According to DFT (r2SCAN), RuPt2NiSi4 [Pm] has an atomic volume of 14.0 Å³ per atom.